| compound | space group | system | method | remark | result |
|---|---|---|---|---|---|
| Rh3PtGa2 | P2/m | neutral Pt vacancy, 24-atom cell, from the pure elements | AM05 | doubtful: it includes the strain energy of another functional's geometry | ΔE$_f$ 2.12 eV |
| ordered Hf$_{0.5}$Zr$_{0.5}$V$_2$ | F-43m, #216 | Nb$_{Hf}$ defect, 1 in 4 | DFT-r2SCAN | - | near-Fermi-level density of states (DOS, window half-width ≈ 0.4 eV) 1.708 states/eV per atom |
| C15 PuAl$_2$ | - | La$_{Pu}$ defect, 1 in 16 | PET-OMat-S (machine-learned potential) | - | ΔE$_{sub}$ -0.05 eV |
| zirconium germanide (Zr$_2$Ge) | I4/mmm, #139 | (100) slab, 7.8 Å film | optPBE-vdW | - | near-Fermi-level density of states (DOS, window half-width ≈ 0.2 eV) 1.229 states/eV per atom |
| SrPd2Al | P63/mmc | neutral Al vacancy, 32-atom cell | DFT-r2SCAN | - | near-Fermi-level density of states (DOS, window half-width ≈ 0.4 eV) 0.419 states/eV per atom |
| UCoO4 | Imma | Fe substituting for Co, 1 in 4 | PBEsol+SOC | - | total spin moment per cell 12.98 Bohr magnetons; max. atomic spin moment m$_s$ 3.628 Bohr magnetons; largest absolute orbital contribution to an atom's magnetic moment 0.189 Bohr magnetons |
| W-Mo-Cr compound W$_4$Mo$_4$Cr | Fmmm, #69 | (110) slab, 8.0 Å film | PET-OMat-S (machine-learned potential) | - | surface energy 3.21 J m⁻² |
| Mg-Ga compound Mg$_8$Ga | I4/mmm, #139 | - | DFT (LDA) | - | near-Fermi-level density of states (DOS, window half-width ≈ 0.4 eV) 0.399 states/eV per atom |
| hafnium zirconium titanium nitride (Hf$_5$ZrTi$_2$N$_4$) | P1, #1 | neutral V$_{Ti}$ defect, 36-atom cell | DFT-HSE06 | - | near-Fermi-level density of states (DOS, window half-width ≈ 0.4 eV) 0.371 states/eV per atom |
| CdZn$_3$S$_2$Te$_2$ | P3m1, #156 | - | DFT-r2SCAN | - | cell volume per atom 25.5 Å^3/atom |
| potassium lithium gallium arsenide (K$_2$LiGaAs$_2$) | Cmce, #64 | Cd$_{Ga}$ defect, 1 in 4 | DFT-r2SCAN | - | ΔE$_{sub}$ 0.92 eV |
| ordered Ge$_{0.2}$Si$_{0.8}$(001) slab | I4$_1$/amd, #141 | 13.7 Å film, hydrogen-capped | DFT-HSE06 | - | ionization potential (IP) 5.19 eV |